Calculated properties

Calculations on beta-ZrBaP2O8 with HSE06 yield an atomic volume of 15 Å3/atom.